Crystal & Space group & System & Theory & V/N [Å³/atom] \\
\hline
Re4S5SeTe2 & P3m1 & 2 GPa & r2SCAN+D3(BJ) & 18.8 \\
Pt3S2Se4 & C2/m & -2.4% (001) biaxial strain & PBE+D3(BJ) & 19.0 \\